Substitutional Cu on the Al site at the Al-core 30° Shockley partial in aluminum antimonide in F-43m, cubic (Burgers vector 1/6⟨112⟩, line along ⟨110⟩, glide plane (111), core structure: glide set, with its core atoms paired along the line, one defect per 17.5 Å of line) was studied in r²SCAN, where its nearest-neighbor distance of Cu in bulk, q = -2 equals 2.54 Å and its Löwdin atomic charge on Cu in the bulk (q = -2) equals 0.65 e.